Na2HgGeTeSSe2 (space group P1)
functional: HSE06
electron band mass: 0.17 m₀

AgIn (space group P4/nmm)
functional: PBEsol
cell volume per atom: 20.4 Å3/atom

BAl6Sb6As (space group R3m)
functional: r2SCAN+SOC
remark: doubtful: so small a gap may close between the k-points
calculated band-gap energy: 0.07 eV

CsKNaSb (space group P-3m1), uniaxial [11-20] strain of -3%
functional: DD-r2SCANH
calculated band-gap energy: 1.38 eV

NiAgZn5 (space group P4/mmm)
functional: MACE-MPA-0 (machine-learned potential)
minimum optical phonon frequency ω_min at the Γ point (imaginary modes negative): 60.97 cm⁻¹

TiSiO4 (titanium orthosilicate) (space group I-4), (001) in-plane biaxial strain of +1.5%
functional: rigid-ion Morse (force field)
cell volume per atom: 20.2 Å3/atom

Sc6Bi2SbS3 (space group C2/m), uniaxial [010] strain of +1.6%, laterally clamped
functional: MACE-MPA-0 (machine-learned potential)
elastic strain energy: 1.845 meV/atom
axial stress under uniaxial loading (tensile positive): 1.675 GPa

AuInS2 (space group P42/m)
functional: DD-RSH-CAM
calculated E_g (direct): 4.804 eV

Ga4AsP2Sb (space group I-4)
functional: BEEF-vdW
cell volume per atom: 23.9 Å3/atom

InAl4N3As2 (space group I-4m2)
functional: PBEsol
mean density of states in a window of roughly ±0.2 eV centred on E_F: 0.102 states/eV per atom
Voigt–Reuss–Hill shear modulus: 43.29 GPa
Young's modulus (Voigt–Reuss–Hill average): 116.0 GPa
C11: 188.8 GPa
C12: 95.86 GPa
C13: 99.29 GPa

Nb2CrCu (space group Fm-3m)
functional: PBEsol
bulk modulus: 203 GPa

Cu2InGaSe4 (space group I-42m)
functional: optB88-vdW
minimum optical phonon frequency ω_min at the Γ point (imaginary modes negative): 57.41 cm⁻¹

Y6WO12 (space group R-3), +3% biaxial strain in the (11-20) plane
functional: PBEsol
static dielectric constant: 27.0

W3Rh5 (space group Amm2)
functional: MACE-MPA-0 (machine-learned potential)
formation enthalpy: -0.21 eV atom⁻¹

CoNiO3 (space group R-3)
functional: PBEsol+SOC
net magnetic moment μ: 0.20 μB per atom

SrNi2Si2N (space group I4/mmm), +2% uniaxial strain along [100]
functional: PBEsol
mean density of states in a window of roughly ±0.2 eV centred on E_F: 0.331 states/eV per atom
elastic strain energy: 1.975 meV/atom
axial stress under uniaxial loading (tensile positive): 2.314 GPa

PtAuNi2Si2 (space group P3m1)
functional: HSE06
mean density of states in a window of roughly ±0.2 eV centred on E_F: 0.290 states/eV per atom

Pb2ZnS3 (space group C2/m)
functional: AM05
cell volume per atom: 23.0 Å3/atom

cubic gallium mononitride, +3% shear deformation between [110] and [001]
functional: DD-r2SCANH+SOC
calculated E_g (direct): 3.355 eV
observed: unstrained GaN (cubic, F-43m): band gap 3.3 eV

MgY2GeN4 (space group I-42m)
functional: r2SCAN
formation enthalpy: -1.06 eV atom⁻¹

Ni2In-type MnCoGe, (10-10) in-plane biaxial strain of +2.4%
functional: HSEsol
remark: without LO-TO splitting
highest optical phonon frequency at Γ: 273 cm⁻¹

SrMg5 (space group P6/mmm)
functional: PET-OMat-S (machine-learned potential)
bulk modulus: 29 GPa

YSc3O8 (space group Cm)
functional: MACE-MPA-0 (machine-learned potential)
formation enthalpy: -3.02 eV atom⁻¹

CsZn4BiAs2 (space group P4/mmm), uniaxial [001] strain of -1%
functional: PBEsol+SOC
mean density of states in a window of roughly ±0.2 eV centred on E_F: 0.113 states/eV per atom